Calculated properties

formula	space group	case	functional	average DOS within approximately ±0.4 eV of the Fermi level [states/eV per atom]
Cd₃Hg₃Se₅Te	C2/m	lattice fixed to that of Zn₃Hg₃Se₅Te	DFT-HSE06	0.225
TaNb2MoS8	P-6m2	+4.5% uniaxial strain along [1-100]	r²SCAN+rVV10	0.508